Calculated properties

Formula, Symmetry, System, Method, Remark, Result
FeAl2, "P4/mmm, No. 123", -, PBEsol+SOC, -, DOS near EF (about ±0.4 eV) 0.608 states/eV per atom; highest spin moment of any atom 0.848 Bohr magnetons; largest absolute orbital contribution to an atom's magnetic moment 0.025 Bohr magnetons
ordered Sn0.4Ge0.2Si0.4, "C2/m, No. 12", "P_Ge center, 1 in 6", PBEsol, -, DOS near EF (about ±0.4 eV) 0.296 states/eV per atom
Ta2WN3, P31m, "Mo substituting for Ta, 1 in 12", rev-vdW-DF2, "doubtful: the cells may differ in a second way, such as a distortion that only some of them made, so their differences needn't come from the stated change", DOS near EF (about ±0.4 eV) 0.420 states/eV per atom
ordered PuOI0.5Cl0.5, "P4mm, No. 99", -, PBEsol, doubtful, DOS near EF (about ±0.4 eV) 1.821 states/eV per atom; spin polarisation near the Fermi level 100 %
TiAl3, "I4/mmm, No. 139", "vanadium dopant on a titanium site (site 1 of 2), 25% V", r2SCAN, -, DOS near EF (about ±0.4 eV) 0.379 states/eV per atom
Pt5NiGe4, Amm2, "neutral Pt vacancy (site 1 of 3), 30-atom cell", EV93, -, DOS near EF (about ±0.4 eV) 0.397 states/eV per atom
filled skutterudite SrPt4Ge12, -, "Au_Pt center, 12.5% Au", HSE06, -, DOS near EF (about ±0.4 eV) 0.403 states/eV per atom
V3Mo4, R-3, "Re substituting for Mo (next to 2 Mo and 6 V), 1 in 16", LDA, -, DOS near EF (about ±0.4 eV) 0.698 states/eV per atom